Simulation summary

Within r²SCAN, a (101)-oriented surface of Sr2NiMoO6 [I4/m, tetragonal] is found to have an adsorption energy of NH3 on a metal or metalloid ion of -0.99 eV.
A (01-12)-oriented surface of Sc4V2O9 [P-3c1, trigonal] was studied in r2SCAN+U, where its adsorption energy of NH3 on a metal or metalloid ion equals -1.20 eV.
A (010)-oriented surface of Sr2Mn2O5 [Pbam, orthorhombic] was studied in r²SCAN, where its adsorption energy of NH3 on a metal or metalloid ion equals -0.79 eV.